DFT results

Formula & Symmetry & Theory & Remark & top zone-centre optical mode [1/cm] \\
\hline
Al1 As1 In1 P1 & #25 & PET-OMat-S (machine-learned potential) & without LO-TO splitting & 384 \\
Ge3Si & P3m1 & DFT (PBEsol) & without LO-TO splitting & 389 \\